orthorhombic Ba6HfZr3O14 in Amm2, no. 38 was studied in GGA-PBEsol, where its calculated band gap equals 3.20 eV.